{"compound": "tetragonal Be3 Cu1 Pd2", "space_group": "P4/mmm", "method": "DFT-r2SCAN", "ΔEf [eV/atom]": -0.41}
{"compound": "tetragonal Cd1 Mg1 Se4 Zn2", "space_group": "I-42m", "method": "DFT-HSE06", "theoretical energy gap [eV]": 2.43}
{"compound": "rhombohedral K1 Sc4 Te8 Tl1", "space_group": "R3m", "method": "DFT-PBEsol", "ΔEf [eV/atom]": -1.01}
{"compound": "orthorhombic Ba2 Ga1 Rb1 Se4", "space_group": "Pnma", "method": "DFT-r2SCAN", "magnetic moment per atom [μ_B/atom]": 0.00}
{"compound": "orthorhombic indium pyrosilicate (In2Si2O7)", "space_group": "Pnma", "method": "r²SCANh", "ΔEf [eV/atom]": -2.45}
{"compound": "cubic Ge2 Ir1", "space_group": "Fm-3m", "method": "r²SCAN+rVV10", "ΔEf [eV/atom]": -0.21}
{"compound": "SrTa3O8", "space_group": "Amm2", "method": "r²SCAN, for the best-conducting or the mean polarisation", "photon energy at which the interband ε2 reaches 1 for the best-conducting or the mean polarization [eV]": 4.16, "lowest plasmon excitation energy (polarization-averaged or polarized along the best-conducting direction) [eV]": 1.87}
{"compound": "tetragonal As1 Co1 Na1", "space_group": "P4/nmm", "system": "double counting: fixed, bands: r2scan, kelvin: 600, wavelength: 5000", "method": "r²SCAN+DMFT at 600 K with no U on the anions and a fixed double counting", "paramagnetic gap from the DMFT optics calculation [eV]": 0.0, "5000 nm optical reflectivity within DMFT [%]": 87, "α_DMFT(λ = 5000 nm) [per μm]": 29.3, "optical spectral weight ratio SW_DMFT/SW_band (0.5 eV cutoff) [%]": 88, "DMFT solar absorptance of a flat surface [%]": 57, "T_vis of a 10 nm metal film from DMFT [%]": 59}